We ran r2SCAN50 on Va_N[0] (site 2 of 3) in WMnCa₂N₄ [Pmn2₁] (32-atom cell) (remark: doubtful) and found that its calculated largest energy gap near the Fermi level is 2.671 eV.

When a neutral Ti vacancy (site 1 of 2) in Ti2AlN [R3m] (28-atom cell) is calculated with DFT-r2SCAN, the average outward movement of the atoms coordinating the defect site is 0.066 angstrom and the largest displacement magnitude among host-lattice atoms is 0.091 angstrom.

When Hᵢ[0] in Zn₂Co₂Cr [I4/mmm] (25-atom cell) is calculated with HISS, the density of states within about 0.4 eV of the Fermi energy is 0.365 states/eV per atom.

We ran r2SCAN+rVV10 on As substituting for Se (site 2 of 3) in Mg2CdSe3 [Cc] (1 in 18) and found that its calculated largest energy gap near the Fermi level is 1.434 eV and its calculated E_LUMO − E_HOMO is 0.518 eV.

When Na substituting for Mo in alpha-MoB2 [P6/mmm] (1 in 18) is calculated with DFT (LDA), the density of states within about 0.4 eV of the Fermi energy is 0.469 states/eV per atom.

We ran r2SCAN+D3(BJ) on P substituting for Se (next to 3 Ti) in TiSn2S2Se4 [P-3m1] (1 in 16) (remark: doubtful: the moment doesn't fit the electron count, so bands are partly filled on this k-mesh) and found that its calculated E_LUMO − E_HOMO is 0.000 eV.

When CuAg₉ [C2/m] is calculated with r2SCAN+D3(BJ)-ATM (remark: doubtful: it includes the strain energy of another functional's geometry), the E_f is 0.04 eV per atom.

When Ag_Ti in Nb₂TiC₂ [C2/c] (1 in 6) is calculated with DFT-PBEsol, the density of states within about 0.4 eV of the Fermi energy is 0.467 states/eV per atom.